DFT results

HfO2 with the monoclinic P21/c structure, Mg acceptors on 3.12% of the cation sublattice, O-site vacancies (1.56%) providing charge compensation, Hf31MgO63 SQS supercell, one configuration, matched to the polar phase's (001) plane at +3% biaxial strain, own lowest-energy orientation / DFT-r2SCAN (remark: not checked against measurements) / mean strain-clamped static permittivity, electronic plus ionic: 17.9 / clamped out-of-plane static permittivity, with the long and twofold axes both in the film plane: 19.5 / average high-frequency dielectric constant ε∞: 4.47 / lowest principal static κ at fixed strain: 15.4 / middle principal static relative permittivity at fixed strain: 18.7 / greatest principal value of the static relative permittivity tensor at zero strain change: 19.7